1. K2TiBr4I2 (001) surface (space group C2/m), 6.2 Å thick film: DFT-HSE06 theoretical smallest direct gap 2.376 eV
2. Na2HSI (space group P-1): DFT-HSE06 lattice constant a 7.183 Å, lattice constant b 4.528 Å, lattice constant c 7.878 Å